DFT results

Ti<sub>8</sub>O<sub>9</sub> [C2/m], (110) surface | r²SCAN | surface energy 1.13 J m⁻²
Tl<sub>2</sub>CdBr<sub>2</sub>Cl<sub>2</sub> [I4/mmm], (110) surface | r²SCAN+rVV10 | surface energy 0.27 J m⁻²
epsilon-MoO<sub>3</sub>, (001) surface | r²SCAN+rVV10 | surface energy 0.21 J m⁻²
glaserite-type K<sub>3</sub>YV<sub>2</sub>O<sub>8</sub>, (01-11) surface | r²SCAN | surface energy 0.57 J m⁻²
A15 Mo<sub>3</sub>Sn, (110) surface | r²SCAN | surface energy 2.35 J m⁻²
TcFe<sub>12</sub> [R-3], (02-21) surface | r²SCAN | surface energy 2.70 J m⁻²
NbWMo [Fmm2], (113) surface | r²SCAN | surface energy 2.98 J m⁻²
Sr<sub>2</sub>ZnSi<sub>3</sub> [Fmmm], (110) surface | r²SCAN | surface energy 0.83 J m⁻²
TiW<sub>3</sub> [Immm], (110) surface | r²SCAN | surface energy 3.42 J m⁻²
ThCr2Si2C [P4/mmm], (102) surface | r²SCAN+rVV10 | surface energy 2.05 J m⁻²
V<sub>2</sub>Ga<sub>5</sub> [P4/mbm], (001) surface | r²SCAN | surface energy 1.60 J m⁻²
half-Heusler ZrCoSb [F-43m], (110) surface, NSP calculation | r²SCAN | surface energy 1.86 J m⁻²